Computed values

Co3Ni2Cu3Al8 (Pmm2) / PBEsol / volume 12 Å3/atom